Computed values

GLLB-SC predicts that trigonal Cd3Be3S5Se in P3m1 (+2% uniaxial strain along [0001]) has a theoretical electronic band gap of 2.74 eV.
PBEsol gives Sr2ScNbO6 in P4/mmm (remark: doubtful) a conduction-band effective mass of 0.42 m_0.
r2SCAN gives rhombohedral Cs2VCl3Br3 in R3m (at 3 GPa) a density of states N(E) averaged over approximately EF ± 0.2 eV of 0.550 states/eV per atom, a spin polarization near EF of 100 % and a largest local magnetic moment (spin contribution) of 1.031 Bohr magnetons.
PBEsol gives orthorhombic TiWO5 in Amm2 (-3.6% biaxial strain in the (001) plane) a maximum distance from O to its first-shell neighbors of 2.109 Å and an out-of-plane strain ε⊥ for the (001) orientation of 3.502 %.